DFT results

ZrO2:Y (Pca2₁, 6.25% cation-site substitution, 1.56% of O sites vacant for charge balance), (001) layer strained biaxially by -1%, random alloy modelled by a single Zr30Y2O63 SQS, no domain walls, long axis as 1 and polarization direction as 3, fluorite taken as the nonpolar reference by DFT (LDA) (remark: not checked against measurements) => C44 81 GPa, C55 83 GPa, C66 121 GPa
fragmentation of adsorbed AlH(CH3)2Cl into AlH(CH3)Cl and CH3 adspecies on Al-terminated Al3Ta(110) by rev-vdW-DF2 (remark: this method puts whole depositions too far uphill) => reaction energy with each species adsorbed separately -0.33 eV
free-standing HfO2 slab (parent phase: polar orthorhombic Pca21, orientation: (100), cation layers: 6), unpassivated surfaces, 2×1 lateral cell, c as the polar axis by HSE06 on r²SCAN+rVV10 geometries (remark: this method missed its lab check; the k-mesh can miss a band edge) => E_vac − E_VBM(bulk) averaged over both surfaces 8.79 eV
NH3 adsorbed on low-cristobalite SiO2(101) with a surface NH2 density of 4.9 nm⁻², molecular adsorbate, areal density 0.61 nm⁻² by CCSD(T)-corrected RPA+rSE//r²SCAN+rVV10 (remark: not checked against measurements; the surface is metastable, as it has a lower form) => adsorption energy (negative if bound) -0.36 eV
TiSi2 in #70, N atoms dispersed at random in the lattice interstices, 6.2 defects per 100 lattice sites by DFT-PBEsol => smallest nearest-neighbour separation between nitrogen atoms 2.63 Å, shortest N–Ti distance 1.90 Å, shortest N–Si distance 1.70 Å, smallest nearest-neighbour separation between titanium atoms 2.97 Å, shortest Ti–Si distance 2.42 Å, smallest nearest-neighbour separation between silicon atoms 2.35 Å
breakup of the free negative ion ScH2(NH2)⁻ into ScH(NH2)⁻ and H fragments by ωB97M-V//ωB97X-D3(BJ) (remark: not checked against measurements) => dissociation energy D_0 3.01 eV
SiHI2* → SiI2* + H* on the Si-terminated TaSi2(10-12) surface by harmonic transition-state theory on r²SCAN+rVV10//rev-vdW-DF2 (remark: the same calculation in rev-vdW-DF2 missed its lab check on barriers) => log10 of the rate constant of the forward reaction in s⁻¹ at 200 °C 11.2, log10 of the rate constant of the forward reaction in s⁻¹ at 300 °C 11.5, log10 of the rate constant of the forward reaction in s⁻¹ at 400 °C 11.7, log10 of the reverse rate coefficient in s⁻¹ per surface site at 300 °C, for unit coverages of the reacting species 9.4
monoclinic ZrO2 in P21/c, interstitial Zr, in its lowest form at each charge by DFT-HSE06 (remark: not checked against measurements) => lowest eigenvalue of the elastic dipole tensor in charge state +2, with the Fermi level at the VBM (positive for lattice expansion) 10.7 eV, P_2 (principal elastic dipole components ordered P_1 ≤ P_2 ≤ P_3, positive = expansive), q = +2, E_F = E_VBM 24.3 eV, largest principal elastic dipole component, q = +2, Fermi level referenced to and set at the VBM (positive sign for lattice dilation) 25.7 eV
reaction SiH* → H* + Si* on Ru/Si-terminated CsCl-type RuSi(110) by optB88-vdW//rev-vdW-DF2 (remark: the same calculation in rev-vdW-DF2 missed its lab check) => energy barrier for the surface reaction from the adsorbed initial state 0.46 eV
aqueous acid–base equilibrium [Cu(C2H4NO2)(H2O)] ⇌ H⁺ + [Cu(C2H4NO2)(OH)]⁻, ligand, in any protonation state: glycinate by LC-ωPBE-D3(BJ)/SMD//B3LYP-D4 with no outer waters and a literature proton hydration energy (remark: the same calculation in ωB97M-V/SMD missed its lab check; the method's mean absolute error on like measurements is 4.1 log units) => negative base-10 logarithm of the acid dissociation constant at 25 °C 12.2
Si(nPr)Cl3 adsorbed on hydroxylated anatase TiO2(001), with 4.7 terminal OH per nm², coverage 0.78 per nm², intact by rev-vdW-DF2//r²SCAN+rVV10 (remark: not checked against measurements; the real surface's reconstruction is left out) => adsorption energy (negative if bound) -0.51 eV
N dangling bond (backed by three Ga) near the interface of Al2O3 on GaN(0001), 1.0 Å into the GaN from interface 2, the N face, (000-1), of GaN against Al2O3, total charge +1, reaction: among the atoms of N-H + H on an anion, a step that breaks N-H, O-H, Al-O, Al-O and Al-O and forms N-H, O-Al and O-H by DFT-HSE06 (remark: one path at one site in one model; the reactants have a lower arrangement; not checked against measurements) => reactant-state energy relative to the separated neutral dangling bond, H2 gas molecule and hole at the top of the GaN valence band -3.52 eV